DFT results

Task: estimate the LDA (VWN) result for Mn3Rh3Sn2 (P4mm) (on the lattice of Mn3Fe3Sn2).
Answer: electronic density of states near the Fermi level (within about 0.2 eV) 0.927 states/eV per atom, spin polarization near EF 3.09 % and highest spin moment of any atom 2.299 μB

Task: estimate the DFT-PBE result for WN (P6_3/mmc, #194).
Answer: electronic density of states near the Fermi level (within about 0.2 eV) 0.304 states/eV per atom

Q: What does DFT-PBE give for FeCoPd2 (Fm-3m, #225) (cell parameters taken from FeCoNi2)?
A: The electronic density of states near the Fermi level (within about 0.2 eV) is 1.411 states/eV per atom, the ⟨vF⟩ is 2.608 10⁵ m/s, the spin polarization near EF is -54.09 % and the highest spin moment of any atom is 2.674 μB.

Task: estimate the DFT-PBE result for ZrTi3N4 (R-3m).
Answer: electronic density of states near the Fermi level (within about 0.2 eV) 0.391 states/eV per atom